DFT results

- Mn2FeCo (space group Pmm2): PBE (remark: doubtful) density of states N(E) averaged over approximately EF ± 0.2 eV 1.176 states/eV per atom, average vF 2.697 10⁵ m/s, Drude ħω_p (rms average over x, y and z) 5.345 eV, ρ × λ (directional average) 5.791 10⁻¹⁶ Ω m²
- ZrSSe, nanosheet: PBE (remark: doubtful) VBM depth below vacuum 5.89 eV
- simple cubic Sb, at 0.5 GPa: r2SCAN density of states at the Fermi level 0.446 states/eV per atom, average vF 16.74 10⁵ m/s, shear modulus (VRH average) 27.64 GPa, Hill Young's modulus EH 72.78 GPa, C11 158.3 GPa, C12 20.10 GPa; vs experiment: Sb (R-3m) at ambient pressure: shear modulus = 19.61 GPa (polycrystal, 298 K), Young's modulus = 80 GPa (293 K)
- SnHg3Se3Te (space group P4mm): rev-vdW-DF2 volume 25.8 A^3/atom
- Ga2Sb3N4As (space group Imm2): HSE03 theoretical bandgap 0.00 eV
- HfWTi2O8 (space group Pm), -0.5% biaxial strain in the (001) plane: PBEsol (remark: doubtful) density of states N(E) averaged over approximately EF ± 0.4 eV 0.412 states/eV per atom
- Ti2CoCu (space group P4/mmm): PET-OMat-S (machine-learned potential) (remark: without LO-TO splitting) ω_max(Γ) 265 cm-1
- Hf3V2N5 (space group Immm): MACE-MPA-0 (machine-learned potential) (remark: without LO-TO splitting) ω_max(Γ) 549 cm-1
- MgAl2SiO6 (space group P-3m1), +1.5% biaxial strain in the (0001) plane: r2SCAN0 theoretical lowest direct bandgap 3.866 eV
- TiNiCuAl (space group P4mm): PET-OMat-S (machine-learned potential) C44 90.02 GPa, Poisson's ratio from the Hill-averaged bulk and shear moduli 0.393
- ordered GaSe0.5S0.5 (space group P6_3mc): PET-OMat-S+D3(BJ) (machine-learned potential) formation energy per atom -0.63 eV per atom
- NbWS3Te (space group Pm), -0.5% biaxial strain in the (001) plane: PBE+D3(BJ) (remark: doubtful) density of states N(E) averaged over approximately EF ± 0.4 eV 0.514 states/eV per atom